PBEsol ΔSCF on r2SCAN+rVV10 geometries gives a C atom (in C7H18NSi, which has no bond to the surface; bonded to 2 H, N and C; one of 2 alike) of reacted trimethyl(pyrrolidino)silane (turned into C7H18NSi (with H from the slab, with no bond to the surface)) on O-terminated TiN(111) (1 ML of O on the sites of the next N layer, with H on one third of the O atoms) (θ = 1.08 nm⁻²) (remark: its lab check passed, but had no case like this; an idealized termination; other products may be lower; the hole is probably overscreened in this small cell; a charge-transfer final state, so the main line may lie higher) an E$_{B}$(C 1s) (E$_{F}$ = 0, calibrated to one experimental line) of 287.46 eV. PBEsol ΔSCF on r2SCAN+rVV10 geometries gives a C atom (in C6H18N3Si; bonded to 3 H and N; C-N 1.45 Å; one of 5 alike) of reacted SiH(NMe2)3 (split into C6H18N3Si (on O and Zn) and H (on Ga)) on bare amorphous InGaZnO4 (coverage 0.86 per nm²) (remark: its lab check passed, but had no case like this; one small patch, and a learned potential made the glass; other products may be lower) a C 1s core-level binding energy (CLBE, from the surface's pre-adsorption vacuum level, aligned to one measured peak) of 291.71 eV. r2SCAN ΔSCF on r2SCAN+rVV10 geometries predicts that a C atom (bonded to 3 H and N) of intact adsorbed MeNH2 on amorphous Al2O3 with 7.2 OH per nm² (coverage 0.90 per nm²) (remark: one small patch, and a learned potential made the glass; the surface is metastable, as it has a lower form) has a C 1s core-level binding energy (CLBE, from the surface's pre-adsorption vacuum level, aligned to one measured peak) of 291.80 eV. PBEsol ΔSCF on r2SCAN+rVV10 geometries predicts that a C atom (in C2H6Si; bonded to 3 H and Si, and to W of the surface) of the adsorbed product of the step SiMe3* → SiMe2* + Me* (earlier: SiMe3(NMe2) dissociates at its bond to NMe2) on bare W(110) (coverage 0.88 per nm²) (remark: its lab check passed, but had no case like this; the product may have lower forms) has an E$_{B}$(C 1s) (E$_{F}$ = 0, calibrated to one experimental line) of 284.04 eV. r2SCAN ΔSCF on r2SCAN+rVV10 geometries predicts that a C atom (in C8H8O2Ru; bonded to H, 2 C and Ru; one of 4 alike) of reacted tricarbonyl(1,3-cyclohexadiene)ruthenium (split into C8H8O2Ru (on Cu) and CO (on Cu)) on bare Cu(111) (coverage 1.14 per nm²) (remark: its lab check passed, but had no case like this; other products may be lower) has an E$_{B}$(C 1s) (E$_{F}$ = 0, calibrated to one experimental line) of 283.91 eV. r2SCAN ΔSCF on r2SCAN+rVV10 geometries predicts that a C atom (in a molecule with no bond to the surface; bonded to H, N and C; one of 2 alike) of intact adsorbed pyrrole on amorphous SiO2 with 4.1 OH per nm² (coverage 0.69 per nm²) (remark: its lab check passed, but had no case like this; one small patch, and a learned potential made the glass; the surface is metastable, as it has a lower form) has a C 1s core-level binding energy (CLBE, from the surface's pre-adsorption vacuum level, aligned to one measured peak) of 290.84 eV. HSE06 ΔSCF on r2SCAN+rVV10 geometries predicts that a C atom (bonded to H and 2 C) of intact adsorbed acetylacetone (enol) on bare AlN(10-10) (coverage 1.08 per nm²) (remark: its lab check passed, but had no case like this; at best metastable, as a reacted form is lower) has a C 1s core-level binding energy (CLBE, from the surface's pre-adsorption vacuum level, aligned to one measured peak) of 288.92 eV. PBEsol ΔSCF on r2SCAN+rVV10 geometries predicts that a C atom (bonded to 3 H and C; C-C 1.51 Å) of intact adsorbed GaEt3 on Si(100)-p(2×2) (clean, buckled dimers) (θ = 0.85 nm⁻²) (remark: its lab check passed, but had no case like this; at best metastable, as a reacted form is lower) has a C 1s core-level binding energy (CLBE, from the surface's pre-adsorption vacuum level, aligned to one measured peak) of 289.22 eV.